Task: estimate the PBEsol on HSE06 geometries result for the point defect Cᵢ in 4H-SiC (4H polytype, charge 0, spin 1, about Cs symmetry, nucleus: C with 4 Si at 1.86 to 1.89 Å, 2.77 Å from the atom with the most spin, mean of 2 alike).
Answer: isotropic ¹³C hyperfine coupling constant 11.4 MHz, b(¹³C) (where A∥ = a + 2b) 1.79 MHz and Voronoi atomic spin population ρ 0.034 electrons

Q: What does PBEsol on HSE06 geometries give for the V_C–As_C complex in cubic diamond (C) (charge 0, spin 1/2, about C2h symmetry, nucleus: C with 4 C at 1.52 to 1.56 Å, 1.52 Å from the atom with the most spin, mean of 4 alike)?
A: The isotropic ¹³C hyperfine coupling constant is -3.66 MHz, the b(¹³C) (where A∥ = a + 2b) is 1.82 MHz and the Voronoi atomic spin population ρ is 0.010 electrons.